Computed values

## BaPt₂P₂ (I4/mmm), neutral native P interstitial, 25-site supercell, all Δμ = 0 relative to the elemental phases
r2SCAN+SOC results
energy of formation: 1.7 eV

## w-AlN
r²SCAN results
calculated band-gap energy: 4.9 eV
expt.: band gap = 6.28 eV (wurtzite, 300 K)

## hcp Sn, (0001) facet, 16.0 Å thick layer
HSE results
remark: doubtful: it includes the strain energy of another functional's geometry
surface energy: 0.4 J m-2
expt.: Sn (phase not stated): mean surface energy = 0.685 J/m² (at high temperature, zero creep)

## ZrNi₅Al₄ (P4/mmm), neutral vacant Ni site (site 2 of 3), supercell of 40 atoms
r²SCAN results
D(E) averaged from about 0.4 eV below to about 0.4 eV above EF: 0.564 states/eV per atom

## Sr2CuSi (R3m), (11-20) surface, 6.2 Å film
r2SCAN+SOC results
work function Φ: 2.8 eV

## ScTiNi (P-62m), Mg substituting for Sc, 1 in 9
GGA-PBEsol results
D(E) averaged from about 0.4 eV below to about 0.4 eV above EF: 0.934 states/eV per atom

## Co₃CuAl₄ (P2/m)
HSE results
calculated band-gap energy: 0.0 eV

## Sr₂ZrTaO₆ (Fm-3m)
r²SCAN results
Poisson's ratio (Voigt–Reuss–Hill average): 0.295
longitudinal sound velocity vl (polycrystalline): 6.698 km/s
aggregate shear-wave velocity VS: 3.614 km/s
ΘD (elastic): 502.2 K